Calculated properties

We ran ωB97M-V//ωB97X-D3(BJ) on the gas-phase dissociative ionization e⁻ + Cu(acac)(C2H4) → Cu(C2H4)⁺ + acac + 2 e⁻ (acac: acetylacetonato) (remark: not checked against measurements) and found that its 0 K thermochemical threshold energy is 10.49 eV.
We ran PBE0-D3(BJ)//ωB97X-D3(BJ) on the gas-phase dissociative electron attachment e⁻ + HCS → CH + S⁻ (remark: not checked against measurements) and found that its 0 K thermochemical threshold energy is 4.11 eV.
We ran B2GP-PLYP-D3(BJ)//ωB97X-D3(BJ) on the gas-phase dissociative ionization e⁻ + MoCpH(CO) → MoCp(CO) + H⁺ + 2 e⁻ (remark: not checked against measurements; a ground state's spin is unsure; spin-contaminated) and found that its 0 K thermochemical threshold energy is 16.27 eV.
We ran r²SCAN-D4//ωB97X-D3(BJ) on the gas-phase dissociative electron attachment e⁻ + Ru(PMe3) → Ru⁻ + PMe3 (remark: not checked against measurements; an atom's spin-orbit lowering may be too small) and found that its 0 K thermochemical threshold energy is 0.71 eV.
When the reaction CF3OH(g) + e⁻ → CF3(g) + OH⁺(g) + 2e⁻ (parent molecule: trifluoromethanol) is calculated with B2GP-PLYP-D3(BJ)//ωB97X-D3(BJ) (remark: this method's mean absolute error is over its lab check's limit), the 0 K thermochemical threshold energy is 17.67 eV.
When the gas-phase dissociative ionization e⁻ + CoCl(CO)2 → CoCl(CO)⁺ + CO + 2 e⁻ is calculated with CCSD(T)//ωB97X-D3(BJ) (remark: not checked against measurements; a large triples correction), the 0 K thermochemical threshold energy is 9.85 eV.
We ran ωB97M-V//ωB97X-D3(BJ) on gas-phase MnCl⁺ production via e⁻ + MnCl(CO) → MnCl⁺ + CO + 2e⁻ (remark: not checked against measurements) and found that its 0 K thermochemical threshold energy is 8.36 eV.
We ran B2GP-PLYP-D3(BJ)//ωB97X-D3(BJ) on dissociative electron attachment to gas-phase TeOBr yielding TeBr⁻ + O (remark: not checked against measurements) and found that its 0 K thermochemical threshold energy is 1.18 eV.
When the Fe(OH)⁻ + OH channel of dissociative attachment to Fe(OH)2 in the gas phase is calculated with CCSD(T)//ωB97X-D3(BJ) (remark: not checked against measurements), the 0 K thermochemical threshold energy is 3.43 eV.
When the gas-phase dissociative ionization e⁻ + RhMe2 → RhMe⁺ + CH3 + 2 e⁻ is calculated with B2GP-PLYP-D3(BJ)//ωB97X-D3(BJ) (remark: not checked against measurements; spin-contaminated), the 0 K thermochemical threshold energy is 10.39 eV.
We ran ωB97M-V//ωB97X-D3(BJ) on the gas-phase dissociative electron attachment e⁻ + GeEtCl2 → GeCl2 + C2H5⁻ (remark: not checked against measurements) and found that its 0 K thermochemical threshold energy is 1.36 eV.
We ran B2GP-PLYP-D3(BJ)//ωB97X-D3(BJ) on the gas-phase ion-pair formation e⁻ + IrF2 → IrF⁺ + F⁻ + e⁻ (remark: not checked against measurements) and found that its 0 K thermochemical threshold energy is 10.90 eV.
When the gas-phase dissociative ionization e⁻ + PtMe2(cod) → PtMe(cod) + CH3⁺ + 2 e⁻ (cod: 1,5-cyclooctadiene) is calculated with B2GP-PLYP-D3(BJ)//ωB97X-D3(BJ) (remark: not checked against measurements), the 0 K thermochemical threshold energy is 12.85 eV.
We ran PBE0-D3(BJ)//ωB97X-D3(BJ) on the gas-phase ion-pair formation e⁻ + VOF → VF⁺ + O⁻ + e⁻ (remark: not checked against measurements) and found that its 0 K thermochemical threshold energy is 12.27 eV.
When the ionizing collision of an electron with a free CF2I molecule producing CF2 + I⁺ + 2e is calculated with PBE0-D3(BJ)//ωB97X-D3(BJ) (remark: not checked against measurements), the 0 K thermochemical threshold energy is 11.46 eV.
When dissociative electron attachment to gas-phase CF3NF2 yielding F⁻ and NF2CF2 (parent molecule: pentafluoromethylamine) is calculated with r²SCAN-D4//ωB97X-D3(BJ) (remark: not checked against measurements), the 0 K thermochemical threshold energy is 1.94 eV.
We ran PBE0-D3(BJ)//ωB97X-D3(BJ) on the BH2⁻ + OH channel of dissociative attachment to BH2(OH) in the gas phase (remark: not checked against measurements; a ground state's spin is unsure) and found that its 0 K thermochemical threshold energy is 5.94 eV.
When the gas-phase dissociative electron attachment e⁻ + CoCl2(tmeda) → CoCl(tmeda) + Cl⁻ (tmeda: tetramethylethylenediamine) is calculated with PBE0-D3(BJ)//ωB97X-D3(BJ) (remark: not checked against measurements), the 0 K thermochemical threshold energy is 0.84 eV.
When the gas-phase DEA channel Sc(SH)3 + e⁻ → Sc(SH)2 + SH⁻ is calculated with PBE0-D3(BJ)//ωB97X-D3(BJ) (remark: not checked against measurements), the 0 K thermochemical threshold energy is 1.72 eV.
When the gas-phase dissociative ionization e⁻ + SeEtCl → SeEt + Cl⁺ + 2 e⁻ is calculated with CCSD(T)//ωB97X-D3(BJ) (remark: not checked against measurements), the 0 K thermochemical threshold energy is 15.55 eV.
When the gas-phase dissociative ionization e⁻ + nBuSH → CH2CH2SH + C2H5⁺ + 2 e⁻ (parent molecule: 1-butanethiol) is calculated with CCSD(T)//ωB97X-D3(BJ) (remark: not checked against measurements), the 0 K thermochemical threshold energy is 11.79 eV.
We ran r²SCAN-D4//ωB97X-D3(BJ) on the gas-phase dissociative electron attachment e⁻ + GeH2(NHMe2) → GeH2⁻ + HNMe2 (remark: not checked against measurements) and found that its 0 K thermochemical threshold energy is 0.02 eV.
When the gas-phase dissociative electron attachment e⁻ + Si(CH2Ph)F3 → SiF3⁻ + CH2Ph is calculated with r²SCAN-D4//ωB97X-D3(BJ) (remark: not checked against measurements), the 0 K thermochemical threshold energy is 1.25 eV.
When e + LaCl2Br → Cl + LaClBr+ + 2e (dissociative ionization, gas phase) is calculated with r²SCAN-D4//ωB97X-D3(BJ) (remark: not checked against measurements), the 0 K thermochemical threshold energy is 11.21 eV.
We ran CCSD(T)//ωB97X-D3(BJ) on the gas-phase dissociative electron attachment e⁻ + SiF2ClBr → SiFClBr + F⁻ (remark: not checked against measurements) and found that its 0 K thermochemical threshold energy is 3.41 eV.
When the gas-phase dissociative electron attachment e⁻ + InH3(NHMe2) → InH2(NHMe2)⁻ (as loosely held pieces) + H is calculated with PBE0-D3(BJ)//ωB97X-D3(BJ) (remark: not checked against measurements), the 0 K thermochemical threshold energy is 2.14 eV.
We ran ωB97M-V//ωB97X-D3(BJ) on the gas-phase dissociative electron attachment e⁻ + ScF3 → ScF2 + F⁻ (remark: not checked against measurements) and found that its 0 K thermochemical threshold energy is 3.44 eV.
We ran r²SCAN-D4//ωB97X-D3(BJ) on the gas-phase dissociative ionization e⁻ + SnMe2(vinyl) → SnMe(vinyl)⁺ + CH3 + 2 e⁻ (remark: not checked against measurements) and found that its 0 K thermochemical threshold energy is 9.11 eV.
When the electron-impact fragmentation of CF3CF=CH2 gas into the cation CF3CCH2⁺ and the atomic anion F⁻ (parent molecule: 2,3,3,3-tetrafluoropropene) is calculated with B2GP-PLYP-D3(BJ)//ωB97X-D3(BJ) (remark: not checked against measurements), the 0 K thermochemical threshold energy is 11.11 eV.
We ran CCSD(T)//ωB97X-D3(BJ) on the gas-phase dissociative ionization e⁻ + MoMeCl → MoMe⁺ + Cl + 2 e⁻ (remark: not checked against measurements) and found that its 0 K thermochemical threshold energy is 11.36 eV.
When dissociative electron attachment to gas-phase ReCl5 yielding ReCl4⁻ + Cl is calculated with PBE0-D3(BJ)//ωB97X-D3(BJ) (remark: not checked against measurements), the 0 K thermochemical threshold energy is -0.75 eV.
We ran r²SCAN-D4//ωB97X-D3(BJ) on the gas-phase dissociative ionization e⁻ + SiF2Br → SiF2 + Br⁺ + 2 e⁻ (remark: not checked against measurements) and found that its 0 K thermochemical threshold energy is 14.13 eV.